binary-encounter-Bethe (BEB) theory on Hartree-Fock orbitals with an ωB97M-V threshold predicts that gaseous IrClBr2 (name: dibromochloroiridium) (remark: not checked against measurements; Hartree-Fock's electronic state may differ from DFT's) has a maximum total ionisation cross section by electron impact of 15.0 Å² and an E(σ$_{max}$) for electron-impact ionization of 70 eV.
PBE0-D3(BJ)//ωB97X-D3(BJ) gives the gas-phase dissociative electron attachment e⁻ + TiCl3(acac) → TiCl3⁻ + acac (acac: acetylacetonato) (remark: not checked against measurements) a 0 K thermochemical threshold energy of 1.71 eV.
GGA-PBEsol gives La,Y-codoped t-ZrO$_2$ (P42/nmc) with 6.25% La and 6.25% Y on the cation sublattice and 3.12% of O sites vacant for charge compensation (zero stress, one Zr$_{28}$La$_2$Y$_2$O$_{62}$ special quasirandom structure (SQS)) (remark: the same calculation in r2SCAN+rVV10 missed its lab check; the polar phase is strongly distorted) an energy relative to the polar orthorhombic Pca2_1 phase of -31.7 meV per formula unit.
r²SCAN gives wurtzite AlN with B on 8.33% of the cation sites ((0001) film at +1% biaxial strain, one quasi-random Al44B4N48 cell) (remark: not checked against measurements) a cell length a of 3.095 Å and a cell length c of 4.884 Å.
PBE0-D3(BJ)//ωB97X-D3(BJ) predicts that gaseous CuCl(PF3) (name: chloro(trifluorophosphine)copper) (remark: not checked against measurements; the double hybrid and the other functionals disagree) has an adiabatic ionisation energy of 9.76 eV.
HSE06-D3(BJ)//r²SCAN+rVV10 predicts that the reaction HfCl4 → HfCl3* + Cl* at a full inhibitor layer of 2,2,6,6-tetramethyl-3,5-heptanedione (enol) (bound by Hthd + OH* → C11H19O2* + H2O; 1.7 per nm²), less one molecule per cell, on amorphous HfO2 with 6.7 OH per nm² (1.19 nm² cell) (remark: not checked against measurements; one patch of a glass that a learned potential made) has a transition-state energy relative to the separated reactants of -2.62 eV, an activation energy from the adsorbed state of 0.39 eV, a transition-state energy difference between the inhibited and uninhibited surfaces (inhibited − uninhibited, each at its best site) of -0.25 eV and an E(adsorbed products) − E(separated reactants) of -3.11 eV.
r²SCAN+rVV10 gives a top Al atom (originally bonded to 5 F) carrying 1 Cl (the surface has 1 F fewer) on (11$\bar{2}$0) facet of α-AlF$_3$ (surface unit cell of 1.39 nm²) a QTAIM charge of the Al atom of 2.61 e, a displacement of the Al atom away from the surface of 0.00 Å, a d$_{min}$(Al–surface) of 1.76 Å and a number of surface atoms still bonded to the Al atom of 4.
r²SCAN predicts that an O atom (neighbours Ga at 1.92 Å (which has 4 O), Zn at 1.98 Å (4 O), In at 2.27 Å (4 O), In at 2.33 Å (6 O); 3.16 Å from the defect) at an O vacancy (charge +1; the missing O was bonded to 1 In, 1 Ga and 1 Zn; nearest metals In at 2.3 Å, Zn at 2.3 Å, Ga at 2.6 Å, Zn at 3.2 Å and Zn at 3.4 Å) in a-InGaZnO$_4$ at a low density of 5.53 g/cm³ (remark: not checked against measurements; a learned potential made the glass; it may ionize in a larger cell) has a Fermi contact coupling A$_{iso}$ of ¹⁷O of -74.4 MHz, a ¹⁷O hyperfine coupling A$_{xx}$ (smallest-magnitude principal value) of -67.2 MHz, an intermediate-magnitude ¹⁷O A-tensor principal component of -67.3 MHz and a largest-magnitude principal value of the ¹⁷O hyperfine tensor of -88.9 MHz.
DD-r²SCAN gives a Si-site vacancy (VSi) in hafnon (HfSiO$_4$) (N↑ − N↓ equivalent to 1 μB at q = -3 and 0 μB at q = -4, higher-lying local minimum at q = -4) (remark: one charge is never the lowest (negative U); such values missed their lab check) a structural relaxation energy of the q = -3 state from the atomic positions of the q = -4 state of 1.72 eV, a S$_{HR}$ in charge state -3, from the geometry of charge state -4 of 61, an effective vibrational energy ħΩ of the charge -3 state along the -3/-4 configuration coordinate of 25 meV, a structural relaxation energy of the q = -4 state from the atomic positions of the q = -3 state of 1.78 eV, a S$_{HR}$ in charge state -4, from the geometry of charge state -3 of 63 and an effective vibrational energy ħΩ of the charge -4 state along the -3/-4 configuration coordinate of 25 meV.
PBE0-D3(BJ) gives the gas-phase reaction SiBr(OMe)3 → Si(OMe)3 + Br a bond dissociation enthalpy at 298 K of 420.6 kJ mol⁻¹ and an entropy of reaction at 298 K and 1 bar of 148 J/(mol K).
RPBE//rev-vdW-DF2 gives an adlayer of tmeda on Ni/Si-terminated NiSi(010) (axes b < a < c) (1.73 nm² cell, tmeda: tetramethylethylenediamine) (remark: not checked against measurements) a mean energy of adsorption per adsorbed species at 0.6 nm⁻² (more negative = stronger binding, zero = unbound) of -0.57 eV, a mean energy of adsorption per adsorbed species at 1.2 nm⁻² (more negative = stronger binding, zero = unbound) of 0.01 eV, a mean energy of adsorption per adsorbed species at 1.7 nm⁻² (more negative = stronger binding, zero = unbound) of 0.04 eV and a mean energy of adsorption per adsorbed species at 2.3 nm⁻² (more negative = stronger binding, zero = unbound) of 0.41 eV.
r²SCAN gives cleavage fracture on a (111) plane decorated with Zr_Cu substitutional defects in Cu (space group Fm$\bar{3}$m, No. 225) (Γ_Zr = 4.52 nm⁻² (1 per 4 primitive 2D cells), cell charge q = 0, cut between atomic planes spaced by 2.06 Å, post-cleavage state with Zr on the geometry-optimized surface) a partial charge on zirconium from Bader analysis of 1.38 e, a d$_{min}$(Zr-Cu) of 2.621 Å and a Zr height above the topmost host atom of 0.70 Å.